Simulation summary

Q: What does HSE06 give for the neutral Sb_{As} defect (site 4 of 4) in Ga6PAs4Sb [Pm] (24-atom cell)?
A: The computed max. energy gap near E_F is 0.785 eV and the computed highest occupied to lowest unoccupied eigenvalue gap is 0.785 eV.

Q: What does HSE06 give for the neutral Va_{N} defect (next to 3 Al and 3 Sc) in Al2InSc3N6 [C2/m] (36-atom cell)?
A: The computed max. energy gap near E_F is 1.279 eV and the computed highest occupied to lowest unoccupied eigenvalue gap is 0.000 eV.

Experimentally, undoped Ga2O3 (α, corundum, R-3c) has a band gap of 5.1 eV.
Task: estimate the DD-RSH-CAM result for the Hf_{Ga} defect in corundum-type Ga2O3 (25% Hf) (remark: doubtful: a hybrid seldom loses a moment, so this one has probably kept a false state from its start).
Answer: computed max. energy gap near E_F 3.826 eV, computed highest occupied to lowest unoccupied eigenvalue gap 0.000 eV, total spin moment m_s of the cell 0.111 μB and largest atomic spin magnetic moment 0.044 μB

Experimentally, SnCdCu2S4 (I-42m) has a band gap of 1.29 eV (stannite, direct).
Q: What does r²SCAN+SOC give for černýite (SnCdCu2S4)?
A: The computed max. energy gap near E_F is 0.403 eV and the computed highest occupied to lowest unoccupied eigenvalue gap is 0.261 eV.

Task: estimate the r²SCANh result for ZnHg3S2Se2 [Cmm2].
Answer: computed max. energy gap near E_F 0.626 eV and computed highest occupied to lowest unoccupied eigenvalue gap 0.626 eV

Task: estimate the DD-r²SCANH result for the Ca_{Ag} defect in AgBC4N4 [P-43m] (1 in 4).
Answer: computed max. energy gap near E_F 6.697 eV, computed highest occupied to lowest unoccupied eigenvalue gap 0.000 eV, total spin moment m_s of the cell 1 μB and largest atomic spin magnetic moment 0.069 μB

Task: estimate the HSE06 result for a neutral P-on-Al antisite (site 1 of 2) in Ga4Al3P7 [Imm2] (28-atom cell).
Answer: computed max. energy gap near E_F 0.973 eV and computed highest occupied to lowest unoccupied eigenvalue gap 0.289 eV

Task: estimate the PBEsol result for the Sb_{S} defect (site 3 of 8) in Zn5HgMg2S8 [P3m1] (1 in 24) (remark: doubtful: the moment doesn't fit the electron count, so bands are partly filled on this k-mesh).
Answer: computed max. energy gap near E_F 0.852 eV and computed highest occupied to lowest unoccupied eigenvalue gap 0.000 eV

Q: What does PBE0 give for Ga4BAs3Sb2 [Cm]?
A: The computed max. energy gap near E_F is 1.649 eV and the computed highest occupied to lowest unoccupied eigenvalue gap is 1.649 eV.

Measurements on undoped Nb2O5 (amorphous) find a band gap of 3.4 eV.
Task: estimate the HSE06 result for the Cr_{Nb} defect in Nb2O5 [C2/m] (1 in 8).
Answer: computed max. energy gap near E_F 3.314 eV, computed highest occupied to lowest unoccupied eigenvalue gap 3.314 eV, total spin moment m_s of the cell 1 μB and largest atomic spin magnetic moment 0.869 μB

Q: What does r²SCAN+D3(BJ)-ATM give for the neutral Va_{N} defect (site 7 of 7) in InSc5YN7 [Cm] (28-atom cell)?
A: The computed max. energy gap near E_F is 1.078 eV and the computed highest occupied to lowest unoccupied eigenvalue gap is 0.000 eV.

Task: estimate the BEEF-vdW result for a neutral O interstitial in NaBe4As3 [R-3m] (32-atom cell).
Answer: computed max. energy gap near E_F 0.708 eV and computed highest occupied to lowest unoccupied eigenvalue gap 0.708 eV

Task: estimate the r²SCAN50 result for a neutral Zn vacancy (site 4 of 5) in MgZn7SSe7 [Cm] (32-atom cell) (remark: doubtful: a hybrid seldom loses a moment, so this one has probably kept a false state from its start).
Answer: computed max. energy gap near E_F 3.727 eV, computed highest occupied to lowest unoccupied eigenvalue gap 0.000 eV, total spin moment m_s of the cell 0.000 μB and largest atomic spin magnetic moment 0.000 μB

Measurements on undoped Cu2ZnSiS4 (orthorhombic, wurtzite-derived, Pmn21) find a band gap of 3.25 eV.
Task: estimate the LDA result for Ta substituting for Zn in Cu2ZnSiS4 [Pmn21] (1 in 4).
Answer: computed max. energy gap near E_F 0.921 eV and computed highest occupied to lowest unoccupied eigenvalue gap 0.000 eV

Q: What does HSE06 give for Be3Sr3NaB3O9F4 [R3m]?
A: The computed max. energy gap near E_F is 6.699 eV and the computed highest occupied to lowest unoccupied eigenvalue gap is 6.699 eV.

Q: What does HSE12 give for Co substituting for Li in Li2CrO2F [P-3m1] (1 in 8) (remark: not the ground state)?
A: The computed max. energy gap near E_F is 2.954 eV, the computed highest occupied to lowest unoccupied eigenvalue gap is 2.954 eV, the total spin moment m_s of the cell is 14 μB and the largest atomic spin magnetic moment is 2.611 μB.